Calculated properties

## tetragonal BiIn$_2$Ti$_5$ (I4/mmm), (100)-oriented surface, 8.4 Å thick film
r2SCAN results
γ$_{surf}$: 1.36 J m⁻²

## orthorhombic SnSr$_2$ (Pnma), (001)-oriented surface, 5.0 Å thick film
HSEsol results
theoretical band-gap energy: 0.21 eV

## rhombohedral Co$_2$VSi$_3$ (R3m)
HSE06 results
N(E) within ~0.4 eV of E$_F$: 0.300 states/eV per atom

## monoclinic Y$_3$PS$_2$ (C2/m)
PBEsol results
N(E) within ~0.4 eV of E$_F$: 0.354 states/eV per atom

## monoclinic SnHgAg$_2$Se$_2$Te$_2$ (C2), manganese on the silver site ($\mathrm{Mn_{Ag}}$), substituted fraction x = 1/8
r2SCAN results
unit-cell parameter a: 13.94 Å
b: 6.312 Å
c: 6.291 Å
average distance from the impurity site to the 4 nearest atoms: 2.646 Å
ΔV/V (per-atom volumes): 0.453 %

## monoclinic ordered Ge$_{1.5}$SnSi$_{0.5}$N$_4$ (Pm), neutral silicon on the germanium site ($\mathrm{Si_{Ge}}$) (site 1 of 3), 28-atom supercell, referenced to the pure elements
PET-OMat-S (machine-learned potential) results
E$_f$: -2.56 eV

## cubic InSrBa (F-43m)
PBEsol results
remark: without LO-TO splitting
highest optical phonon frequency at Γ: 94 1/cm

## tetragonal CoLa$_4$Te$_2$ (I4/mmm)
r2SCAN results
mean atomic volume: 30.8 Å3/atom

## A15 Cr$_3$Si, niobium on the chromium site ($\mathrm{Nb_{Cr}}$), substituted fraction x = 1/24
PBEsol results
substitution energy E$_{sub}$: 0.58 eV

## MgFe2Pd9 (P4/mmm), neutral Pd-on-Mg antisite, 48-atom cell
PBEsol results
N(E) within ~0.4 eV of E$_F$: 0.915 states/eV per atom
spin polarisation in the vicinity of the Fermi level: -27.10 %
total spin moment per cell: 34.3 μB
largest single-site spin moment (m$_{max}$): 3.284 μB

## tetragonal MgSeO$_4$ (I-4)
LDA results
elastic modulus C$_{33}$: 12.75 GPa
elastic modulus C$_{44}$: 3.55 GPa
Poisson's ratio (Hill): 0.304
polycrystalline longitudinal sound velocity: 2.613 km/s
polycrystalline transverse sound velocity: 1.387 km/s
θ$_D$ from elastic constants: 177.0 K

## Mg14ZrAl (Amm2), Pb substituting for Mg (site 5 of 7), 1 in 28
r2SCAN results
unit-cell parameter a: 10.19 Å
b: 6.209 Å
c: 11.16 Å
average distance from the impurity site to the 12 nearest atoms: 3.192 Å
ΔV/V (per-atom volumes): 0.565 %

## tetragonal AlAg$_8$ (I4/mmm), (001)-oriented surface, 4.1 Å thick film
r2SCAN+SOC results
remark: doubtful: the k-mesh, or the interpolation on it, may be too coarse
N(E) within ~0.2 eV of E$_F$: 0.254 states/eV per atom

## monoclinic PdMnTe$_4$ (P2/m)
PBEsol+DMFT results
largest lasting magnetic moment of any d shell in the paramagnetic regime: 2.911 μB
maximum equal-time d-shell moment: 3.186 μB

## AsP5 (Cm), sheet, 2 layers
r2SCAN+rVV10 results
remark: doubtful
valence band maximum below the vacuum level: 5.13 eV

## tetragonal GaCd$_2$AgO$_4$ (I-42m), nitrogen on the oxygen site ($\mathrm{N_{O}}$), substituted fraction x = 1/16
WC results
N(E) within ~0.4 eV of E$_F$: 0.267 states/eV per atom

## SrCaInN (Cmcm), (001) surface, 14.8 Å film
HSE06 results
WF: 3.18 eV

## monoclinic BaCF (C2/m), (010)-oriented surface, 10.8 Å thick film
PBEsol results
remark: doubtful: the cell isn't fully relaxed
conduction band minimum below the vacuum level: 1.11 eV

## rhombohedral TaLiF$_6$ (R-3), zinc on the lithium site ($\mathrm{Zn_{Li}}$), substituted fraction x = 1/4
HSE06 results
theoretical largest spacing between adjacent energy levels near the Fermi level: 7.220 eV
theoretical energy separation between the highest filled and lowest empty states: 0.069 eV
total spin moment per cell: 1 μB
largest single-site spin moment (m$_{max}$): 0.271 μB

## hexagonal Ga$_2$RuHf$_6$ (P-62m), lead on the gallium site ($\mathrm{Pb_{Ga}}$), substituted fraction x = 1/6
HSE12s results
N(E) within ~0.4 eV of E$_F$: 0.744 states/eV per atom

## ZrAuZn4 (P6/mmm), neutral Zn-on-Zr antisite, 36-atom cell
PBEsol results
N(E) within ~0.4 eV of E$_F$: 0.350 states/eV per atom

## monoclinic LiPtLa$_2$Mg$_4$ (Pm)
r2SCAN+rVV10 results
N(E) within ~0.4 eV of E$_F$: 0.604 states/eV per atom

## rhombohedral GaZnAg$_2$Ca$_4$ (R-3m), (11-20)-oriented surface, 12.8 Å thick film
HSEsol results
theoretical band-gap energy: 0.00 eV

## tetragonal PtRh$_3$ (I4/mmm)
PET-MAD-S 1.6 (machine-learned potential) results
mean atomic volume: 14.1 Å3/atom